Calculated properties

## MgPb4S2Se3 (space group R3m)
r2SCAN+rVV10 results
volume per atom: 26.1 Å^3/atom

## YNbN2O (space group Pmc21), (010) surface, 6.2 Å film
HSE results
calculated minimum direct energy gap: 2.989 eV

## Y4HfN5 (space group I4/m), (110) surface, 5.3 Å film
DFT-LDA results
remark: doubtful: it includes the strain energy of another functional's geometry
γ_surf: 2.18 J/m²

## Sr2FeTaO6 (space group P21/c), (010) surface, 8.4 Å film
r2SCAN+rVV10 results
remark: not the ground state; doubtful: it includes the strain energy of another functional's geometry
γ_surf: 1.54 J/m²

## SrPdGe3 (space group I4mm), neutral Sr vacancy, 25-atom cell, from the pure elements
DFT-LDA results
remark: doubtful: it includes the strain energy of another functional's geometry
ΔEf: 3.73 eV

## BaIrGa2 (space group R-3m), (11-20) surface, 12.8 Å film
r2SCAN+SOC results
remark: doubtful: it includes the strain energy of another functional's geometry
γ_surf: 0.97 J/m²

## RbGeVCl6 (space group P312, no. 149), (11-20) surface, film 13.0 angstroms in thickness
HSE results
calculated band gap: 1.99 eV

## Mn2Co2Ni5 (space group C2/m, no. 12)
MACE-MPA-0 (machine-learned potential) results
formation energy per atom: -0.03 eV/atom

## ScZr3Sn2 (space group P-4m2, no. 115), point defect C_i^{×}, 24 atoms per supercell, pure elements as reference
HSE results
remark: doubtful: it includes the strain energy of another functional's geometry
ΔEf: -0.98 eV

## Sc3NiAu2 (space group P4/mmm, no. 123), point defect Cu_Au, 1/8 substitution
vdW-DF-cx results
mean density of states in a window of roughly ±0.4 eV centred on EF: 0.787 states/eV per atom

## Hf2Ga2Al (space group Fdd2, no. 43), (100) surface, film 11.6 angstroms in thickness
HSE results
mean density of states in a window of roughly ±0.2 eV centred on EF: 0.404 states/eV per atom

## CaMgP2Te3Se3 (space group P1, no. 1)
rev-vdW-DF2 results
remark: doubtful
CBM effective mass: 0.59 m_0

## Y6AsSe5 (space group C2/m, no. 12)
GGA-PBEsol results
formation energy per atom: -1.85 eV/atom

## Ga7N2P2As3 (space group P1, no. 1), point defect V_Ga^{×} (site 4 of 7), 28 atoms per supercell, pure elements as reference
HSE results
remark: doubtful: it includes the strain energy of another functional's geometry
ΔEf: 3.40 eV

## Pd3Cu4 (space group Fmmm, no. 69)
GGA-PBEsol results
remark: doubtful: it relaxed to a cell whose proportions differ from the given one's by over 8%
volume per atom: 12.8 Å^3/atom

## InGa3Al2P3Sb2As (space group P1, no. 1)
r²SCAN results
mh* (harmonic average over directions): 0.199 m_0
mixing energy relative to In4Al2P3Sb2As and Ga4Al2P3Sb2As in the R3 structure: 15.51 meV atom⁻¹

## Ga6AlSb7 (space group P1, no. 1), point defect V_Ga^{×} (site 3 of 6), supercell size: 28 atoms
r²SCAN results
calculated max. energy gap near EF: 0.486 eV
calculated gap between the highest occupied and lowest unoccupied levels: 0.000 eV

## La2STe2 (space group Cmc21, no. 36), (100) surface, film 9.0 angstroms in thickness
r²SCAN results
γ_surf: 0.62 J/m²

## Pd9CuIn2 (space group P4/mmm, no. 123)
GGA-PBEsol results
mean density of states in a window of roughly ±0.4 eV centred on EF: 0.841 states/eV per atom

## magnesium bismuthide (Mg3Bi2) (space group R-3c, no. 167), (0001) surface, film 17.2 angstroms in thickness
LAK results
conduction band minimum below the vacuum level: 4.54 eV

## Au2Ag7 (space group P-62m, no. 189), (10-10) surface, film 13.7 angstroms in thickness
EAM (force field) results
γ_surf: 1.01 J/m²

## MgTiAuAg (space group F-43m, no. 216), point defect Ni_Ag, 1/8 substitution
r²SCAN results
a-axis lattice constant: 6.471 Å
⟨d⟩ from the doped site to its 8 NNs: 2.684 Å
per-atom volume change ΔV/V0: -1.221 %

## Cd8Se3Te5 (space group Cm), neutral Cd vacancy (site 4 of 5), 32-atom cell
r²SCAN results
average outward relaxation of the first-neighbor shell around the defect: -0.196 Å
largest displacement magnitude among host-lattice atoms: 0.261 Å

## Mg5YAg6 (space group P2/m, no. 10), (001) surface, film 14.2 angstroms in thickness
r²SCAN results
work function Φ: 4.09 eV